Computed values

Compound; Symmetry; Method; Result
KAg2ReBr8; P-1; r²SCAN+rVV10; "average K Bader charge 0.87 e; average Ag Bader charge 0.58 e; average Re Bader charge 1.48 e; average Br Bader charge -0.44 e"
Rb2LiYSb2; Ibam; r²SCAN+rVV10; "average Rb Bader charge 0.73 e; average Li Bader charge 0.88 e; average Y Bader charge 1.63 e; average Sb Bader charge -1.99 e"
Rb6MnCl8; Fm-3m; r²SCAN+U+rVV10; "average Rb Bader charge 0.86 e; average Mn Bader charge 1.47 e; average Cl Bader charge -0.83 e"
potassium iron(III) pyrophosphate (KFeP2O7); P21/c; r²SCAN+U; "average K Bader charge 0.90 e; average Fe Bader charge 2.09 e; average P Bader charge 3.88 e; average O Bader charge -1.54 e"
Sc2RhPd; Fm-3m; DFT-r2SCAN; "average Sc Bader charge 1.59 e; average Rh Bader charge -1.72 e; average Pd Bader charge -1.45 e"
La3PoI7; P3m1; r²SCAN+rVV10; "average La Bader charge 1.82 e; average Po Bader charge -0.98 e; average I Bader charge -0.64 e"
C5H5ClN2; P21/c; r²SCAN+rVV10; "average C Bader charge 0.34 e; average H Bader charge 0.24 e; average N Bader charge -1.31 e; average Cl Bader charge -0.26 e"
Y2Mn2Co15; R-3m; DFT-r2SCAN; "average Y Bader charge 1.69 e; average Mn Bader charge 0.48 e; average Co Bader charge -0.29 e"
Sr5Ga6O14; P21/c; DFT-r2SCAN; "average Sr Bader charge 1.63 e; average Ga Bader charge 1.88 e; average O Bader charge -1.39 e"
Sr2Mg17; R-3m; DFT-r2SCAN; average Sr Bader charge 1.28 e
LiMnHP2O7; P-1; r²SCAN+U; "average Li Bader charge 0.93 e; average Mn Bader charge 1.62 e; average H Bader charge 0.67 e; average P Bader charge 3.88 e; average O Bader charge -1.57 e"
SrIn7; Fm-3m; DFT-r2SCAN; "average Sr Bader charge 1.23 e; average In Bader charge -0.18 e"